Simulation summary

MoAlO4 in Cmmm, No. 65 by r2SCAN+U => modulus of rigidity (G) 130 GPa, E 331 GPa
CdCu2O4 in P2/c, No. 13 by r2SCAN+U with the gap of HSE06, with independent particles => thin-film extinction coefficient (k) at λ = 365 nm 1.09, film n at 365 nm 3.00
MgZn4S5 in I-4, (312) surface by DFT-r2SCAN => surface energy σ 0.57 J m-2
RhHf3O in Cmcm, No. 63, (130)-oriented surface by DFT-PBEsol => surface energy σ 1.86 J m-2
ordered Ga0.125Al0.875Sb in F-43m, No. 216, temperature: 300 by r2SCAN+rVV10 => lattice contribution to the thermal conductivity at room temperature, maximized over direction (Boltzmann equation, r2SCAN functional) 41.54 W/(m·K), isotope-pure κph at room temperature, averaged over directions (BTE, r2SCAN) 42.50 W/(m·K), r2SCAN BTE 4ph share of heat-carrying phonon scattering at room temperature 16.6 %, Λ50 at room temperature (phonon BTE, r2SCAN) 568.5 nm, κL along a at room temperature (BTE, r2SCAN) 41.54 W/(m·K), lattice thermal cond. κ_latt ∥ b (T = 300 K, r2SCAN, Boltzmann eq.) 41.54 W/(m·K)
RhFeO3 in R-3, No. 148 by r2SCAN+U => modulus of rigidity (G) 79 GPa, E 213 GPa
CaNiC in P42/mmc by DFT-r2SCAN => cell volume per atom 15.8 A^3/atom
Sb4AsTe4 in P-3m1, No. 164 by vdW-DF-cx => E_form -0.02 eV per atom
SnO2 (tin dioxide) in Pbca, No. 61 by DFT-HSE06 => calculated smallest direct band-gap energy Eg,dir 3.08 eV; vs measured: SnO2 (P42/mnm): band gap = 3.6 eV (bulk)
Mn2TiO6 in Pnnm by r2SCAN+U => incompressibility 242 GPa
NaLi2As in Pnma by DFT-r2SCAN => density 2.37 g/cc, cohesive energy 2.47 eV per atom
Ru2MgO8 in P1, No. 1 by r2SCAN+rVV10 => density 3.30 g/cc, energy above the lowest-energy combination of other phases 246 meV per atom, cohesive energy 4.49 eV per atom
MgAs2Te2Se2 in Pnma, No. 62 by r2SCAN+rVV10 => κL along a at room temperature (BTE, r2SCAN) 0.72 W/(m·K), lattice thermal cond. κ_latt ∥ b (T = 300 K, r2SCAN, Boltzmann eq.) 3.43 W/(m·K), r2SCAN BTE lattice thermal conductivity along c at room temperature 0.56 W/(m·K), Λ50 at room temperature (phonon BTE, r2SCAN) 14.2 nm, isotope-pure κph at room temperature, averaged over directions (BTE, r2SCAN) 1.60 W/(m·K), r2SCAN BTE 4ph share of heat-carrying phonon scattering at room temperature 6.4 %
CoCrWO6 in P312 by DFT-r2SCAN => cell volume per atom 9.6 A^3/atom
CdP2 (cadmium diphosphide) in Pna2_1, No. 33, (111)-oriented surface by DFT-r2SCAN (remark: may be polar) => surface energy σ 0.69 J m-2
RaGeO3 in P6_3/mmc, No. 194 by DFT-r2SCAN => E_form -2.34 eV per atom